DFT (r2SCAN) gives GaBN2 in P-4m2 (remark: doubtful: the cell and its end members may not have kept one structure) a ΔH$_{mix}$ relative to GaN (F$\bar{4}$3m) and BN (F$\bar{4}$3m) of 348.9 meV atom⁻¹.